Computed values

crystal & case & functional & remark & quadrupole coupling C_Q of ¹⁷O [MHz] \\
\hline
amorphous InGaZnO4 & O atom (bonded to 2 In and 2 Zn; to 1 In, 1 Ga and 1 Zn without the defect; 1.63 Å from the defect) at an O vacancy (charge +2; the missing O was bonded to 3 In and 1 Zn; nearest metals In at 2.1 Å, Zn at 2.2 Å, In at 2.4 Å, In at 2.9 Å and Ga at 3.0 Å) & LAK on r2SCAN geometries & such values missed their lab check; a learned potential made the glass; the sign means little, as η is near 1 & 2.50 \\